Simulation summary

Task: estimate the r2SCAN with semicore states result for an O atom (bonded to 4 In at 2.09 to 2.27 Å) in amorphous In-Zn mixed oxide with a molar In-to-Zn ratio of 2:1 (sample 4, generated by quenching, no defect introduced) (remark: such values missed their lab check; a learned potential made the glass).
Answer: ¹⁷O QCC (C_Q) -2.54 MHz

Task: estimate the LAK on r2SCAN geometries result for an O atom (bonded to 2 Ga and 1 Zn; 2.99 Å from the defect) at an O vacancy with one H 2.2 Å away (charge -1; as H on metal; the missing O was bonded to 1 Ga and 3 Zn; the metals nearest to the vacant site are Ga at 1.5 Å, Zn at 1.7 Å, Zn at 1.8 Å, Zn at 2.0 Å and Ga at 3.3 Å) in amorphous Ga-Zn mixed oxide with a molar Ga-to-Zn ratio of 1:1 (remark: such values missed their lab check; a learned potential made the glass; metals trap two of the electrons).
Answer: ¹⁷O QCC (C_Q) 3.99 MHz

Q: What does r²SCAN give for an O atom (neighbours Ga at 1.89 Å (which has 4 O), Ga at 1.97 Å (4 O), In at 2.23 Å (6 O), In at 2.43 Å (5 O); 3.97 Å from the defect) at an O vacancy (charge +2; the missing O was bonded to 2 In and 2 Ga; nearest metals Ga at 2.0 Å, Ga at 2.1 Å, In at 2.6 Å, In at 2.7 Å and In at 3.6 Å) in amorphous In-Ga mixed oxide with a molar In-to-Ga ratio of 3:1 (remark: such values missed their lab check; a learned potential made the glass; the sign means little, as η is near 1)?
A: The ¹⁷O QCC (C_Q) is -3.55 MHz and the EFG asymmetry parameter η is 0.91.

Task: estimate the HSE06 on r2SCAN geometries result for an O atom (bonded to 4 In; 3.42 Å from the defect) at interstitial H (charge +1; as a hydroxyl; nearest metals In at 2.6 Å, In at 2.6 Å, In at 2.6 Å, In at 2.7 Å and In at 2.8 Å) in amorphous-phase In₂O₃ (remark: such values missed their lab check; a learned potential made the glass).
Answer: ¹⁷O QCC (C_Q) 1.36 MHz

Task: estimate the LAK on r2SCAN geometries result for an O atom (bonded to 1 In and 3 Zn; 3.84 Å from the defect) at an O vacancy with one H 3.4 Å away (charge -1; as H on metal; the missing O was bonded to 4 Zn; the metals nearest to the vacant site are In at 1.8 Å, Zn at 1.9 Å, Zn at 1.9 Å, Zn at 2.7 Å and Zn at 3.1 Å) in amorphous In-Zn mixed oxide with a molar In-to-Zn ratio of 1:3 (remark: such values missed their lab check; a learned potential made the glass; it may ionize in a larger cell; metals trap two of the electrons, and in HSE06 such forms are almost never as stable as charge +1).
Answer: ¹⁷O QCC (C_Q) 2.86 MHz

Task: estimate the HSE06 on r2SCAN geometries result for an O atom (bonded to 3 In; to 4 In without the defect; 2.61 Å from the defect) at an O vacancy holding one H (charge +1; as H on metal; the missing O was bonded to 3 In; nearest metals In at 1.9 Å, In at 2.0 Å, In at 2.1 Å, In at 3.6 Å and In at 3.7 Å) in amorphous In-Zn mixed oxide with a molar In-to-Zn ratio of 5:1 (remark: such values missed their lab check; a learned potential made the glass).
Answer: ¹⁷O QCC (C_Q) 4.43 MHz

Q: What does HSE06 on r2SCAN geometries give for an O atom (bonded to 1 In and 3 Zn; 3.61 Å from the defect) at interstitial H (charge -1; as a hydroxyl; nearest metals Zn at 2.4 Å, Zn at 2.4 Å, Zn at 2.7 Å, Zn at 2.7 Å and Zn at 3.0 Å) in amorphous In-Zn oxide (In:Zn = 1:5) (remark: such values missed their lab check; a learned potential made the glass; it may ionize in a larger cell; metals trap two of the electrons, and in HSE06 such forms are almost never as stable as charge +1; includes a lasting rearrangement of the glass)?
A: The ¹⁷O QCC (C_Q) is 2.80 MHz.

Task: estimate the HSE06 on r2SCAN geometries result for an O atom (bonded to 2 In and 1 Ga; to 1 In and 2 Ga without the defect; 1.65 Å from the defect) at an O vacancy holding one H (charge +1; as H on metal; the missing O was bonded to 1 In and 2 Ga; nearest metals Ga at 2.0 Å, In at 2.1 Å, Ga at 2.2 Å, Ga at 3.1 Å and In at 3.6 Å) in amorphous In-Ga-Zn oxide (In:Ga:Zn = 1:4:1) (remark: such values missed their lab check; a learned potential made the glass).
Answer: ¹⁷O QCC (C_Q) 5.60 MHz

Q: What does LAK on r2SCAN geometries give for an O atom (bonded to 2 Ga and 1 Zn; 3.84 Å from the defect) at interstitial H (charge +1; as a hydroxyl; nearest metals Ga at 2.4 Å, Zn at 2.5 Å, Ga at 3.0 Å, Ga at 3.1 Å and Ga at 3.2 Å) in amorphous Ga-Zn mixed oxide with a molar Ga-to-Zn ratio of 5:1 (remark: such values missed their lab check; a learned potential made the glass)?
A: The ¹⁷O QCC (C_Q) is 4.80 MHz.

Task: estimate the HSE06 on r2SCAN geometries result for an O atom (bonded to 1 In, 1 Ga and 1 Zn; 2.83 Å from the defect) at an O vacancy with one H 2.2 Å away (charge -1; as H on metal; the missing O was bonded to 2 Ga and 1 Zn; the metals nearest to the vacant site are Ga at 1.6 Å, Ga at 1.6 Å, Zn at 2.1 Å, Ga at 3.2 Å and Zn at 3.4 Å) in amorphous InGaZnO4 (cooled at 3 K/ps) (remark: such values missed their lab check; a learned potential made the glass; metals trap two of the electrons, and in HSE06 such forms are almost never as stable as charge +1).
Answer: ¹⁷O QCC (C_Q) -4.97 MHz

Q: What does r²SCAN give for an O atom (bonded to 1 Ga and 3 Zn; 3.56 Å from the defect) at an O vacancy (charge 0; the missing O was bonded to 1 Ga and 3 Zn; nearest metals Ga at 1.4 Å, Zn at 1.7 Å, Zn at 2.0 Å, Zn at 2.3 Å and Zn at 3.4 Å) in amorphous Ga-Zn mixed oxide with a molar Ga-to-Zn ratio of 1:5 (remark: such values missed their lab check; a learned potential made the glass)?
A: The ¹⁷O QCC (C_Q) is 2.88 MHz and the EFG asymmetry parameter η is 0.41.

Q: What does LAK on r2SCAN geometries give for an O atom (bonded to 1 In and 2 Ga; to 2 In and 1 Ga without the defect; 2.70 Å from the defect) at interstitial H (charge -1; as H on metal; nearest metals In at 1.8 Å, Ga at 2.5 Å, Ga at 2.7 Å, Ga at 2.9 Å and Ga at 3.0 Å) in amorphous In-Ga oxide (In:Ga = 1:5) (remark: such values missed their lab check; a learned potential made the glass; usually not the lowest form at this charge)?
A: The ¹⁷O QCC (C_Q) is 3.16 MHz.

Q: What does LAK on r2SCAN geometries give for an O atom (bonded to 1 In and 2 Ga; 3.32 Å from the defect) at an O vacancy with one H 5.5 Å away (charge +1; as H on metal; the missing O was bonded to 1 In and 2 Ga; the metals nearest to the vacant site are Ga at 1.8 Å, Ga at 2.1 Å, In at 2.3 Å, Ga at 2.8 Å and Ga at 3.3 Å) in a-In–Ga–Zn–O with cation ratio In:Ga:Zn = 2:3:1 (remark: such values missed their lab check; a learned potential made the glass)?
A: The ¹⁷O QCC (C_Q) is 4.39 MHz.

Task: estimate the LAK on r2SCAN geometries result for an O atom (bonded to 2 In and 1 Zn; 2.39 Å from the defect) at interstitial H (charge -1; as H on metal; nearest metals Zn at 1.6 Å, In at 1.9 Å, In at 3.1 Å, In at 3.3 Å and Zn at 3.5 Å) in amorphous In-Ga-Zn oxide (In:Ga:Zn = 2:1:3) (remark: such values missed their lab check; a learned potential made the glass; usually not the lowest form at this charge).
Answer: ¹⁷O QCC (C_Q) 4.52 MHz

Task: estimate the LAK on r2SCAN geometries result for an O atom (bonded to 1 Ga and 2 Zn; 2.25 Å from the defect) at an O vacancy (charge +2; the missing O was bonded to 2 Ga and 2 Zn; nearest metals Ga at 2.1 Å, Zn at 2.2 Å, Ga at 2.4 Å, Ga at 3.5 Å and Zn at 3.5 Å) in amorphous Ga-Zn mixed oxide with a molar Ga-to-Zn ratio of 2:1 (remark: such values missed their lab check; a learned potential made the glass; includes a lasting rearrangement of the glass).
Answer: ¹⁷O QCC (C_Q) 6.03 MHz

Q: What does LAK on r2SCAN geometries give for an O atom (bonded to 3 In; 3.85 Å from the defect) at an O vacancy (charge +2; the missing O was bonded to 3 In; nearest metals In at 1.8 Å, In at 2.1 Å, In at 2.5 Å, In at 3.3 Å and Ga at 3.3 Å) in amorphous In-Ga mixed oxide with a molar In-to-Ga ratio of 2:1 (remark: such values missed their lab check; a learned potential made the glass; includes a lasting rearrangement of the glass)?
A: The ¹⁷O QCC (C_Q) is 5.29 MHz.

Task: estimate the LAK on r2SCAN geometries result for an O atom (bonded to 3 In and 1 Zn; 3.78 Å from the defect) at an O vacancy (charge +2; the missing O was bonded to 2 In and 2 Zn; nearest metals Zn at 2.2 Å, In at 2.5 Å, In at 2.6 Å, Zn at 2.7 Å and Zn at 3.1 Å) in amorphous In-Zn mixed oxide with a molar In-to-Zn ratio of 1:2 (remark: such values missed their lab check; a learned potential made the glass).
Answer: ¹⁷O QCC (C_Q) -1.49 MHz

Task: estimate the r²SCAN result for an O atom (bonded to 2 Ga and 2 Zn; to 1 Ga and 2 Zn without the defect; 2.61 Å from the defect) at interstitial H (charge -1; as H on metal; nearest metals Zn at 1.7 Å, Ga at 1.7 Å, Zn at 2.7 Å, Zn at 3.0 Å and Zn at 3.1 Å) in amorphous Ga-Zn mixed oxide with a molar Ga-to-Zn ratio of 1:2 (remark: such values missed their lab check; a learned potential made the glass; usually not the lowest form at this charge).
Answer: ¹⁷O QCC (C_Q) 0.84 MHz and EFG asymmetry parameter η 0.84

Task: estimate the r²SCAN result for an O atom (bonded to 2 In and 1 Ga; 2.92 Å from the defect) at an O vacancy holding two H (charge 0; as two H on metals; the missing O was bonded to 3 Ga; nearest metals Ga at 1.9 Å, Ga at 2.3 Å, Ga at 2.7 Å, Ga at 3.0 Å and Ga at 3.3 Å) in amorphous In-Ga mixed oxide with a molar In-to-Ga ratio of 1:2 (remark: such values missed their lab check; a learned potential made the glass; includes a lasting rearrangement of the glass).
Answer: ¹⁷O QCC (C_Q) 4.79 MHz and EFG asymmetry parameter η 0.56

Task: estimate the r²SCAN result for an O atom (bonded to 3 In; 3.25 Å from the defect) at interstitial H (charge -1; as H on metal; nearest metals Ga at 1.8 Å, In at 2.1 Å, In at 2.3 Å, In at 3.0 Å and Ga at 3.3 Å) in amorphous In-Ga mixed oxide with a molar In-to-Ga ratio of 1:1 (remark: such values missed their lab check; a learned potential made the glass; usually not the lowest form at this charge).
Answer: ¹⁷O QCC (C_Q) 4.89 MHz and EFG asymmetry parameter η 0.69

Task: estimate the LAK on r2SCAN geometries result for an O atom (bonded to 2 In, 1 Ga and 1 Zn at 1.85 to 2.26 Å) in a-In–Ga–Zn–O with cation ratio In:Ga:Zn = 3:2:1 (sample 4, generated by quenching, no defect introduced) (remark: such values missed their lab check; a learned potential made the glass).
Answer: ¹⁷O QCC (C_Q) -2.70 MHz

Q: What does HSE06 on r2SCAN geometries give for an O atom (bonded to 1 In and 3 Zn; 2.97 Å from the defect) at an O vacancy with one H 2.6 Å away (charge -1; as H on metal; the missing O was bonded to 2 In and 2 Zn; the metals nearest to the vacant site are In at 1.6 Å, In at 1.9 Å, Zn at 2.6 Å, Zn at 2.7 Å and Zn at 2.9 Å) in a-In–Ga–Zn–O with cation ratio In:Ga:Zn = 5:1:6 (remark: such values missed their lab check; a learned potential made the glass; it may ionize in a larger cell; metals trap two of the electrons, and in HSE06 such forms are almost never as stable as charge +1)?
A: The ¹⁷O QCC (C_Q) is -1.65 MHz.